formula; case; theory; remark; average Si-Co bond length to the surface [Å]; average C-Co bond length to the surface [Å]; average O-Co bond length to the surface [Å]; mean qB of the largest adsorbed fragment of each molecule [e]; change in the surface-normal dipole moment per cell compared with the uninhibited surface, positive if its positive end is on the vacuum side [e Å]
clean (0001) facet of Co; inhibitor layer of trimethoxy(propyl)silane (bound by Si(nPr)(OMe)3 → SiC6H15O3* + ½ H2), inhibitor coverage 0.7 nm⁻² (molecules), 1.47 nm² cell; r2SCAN+rVV10; a molecule has in effect broken; 2.22; 2.07; 2.13; -0.50; 0.94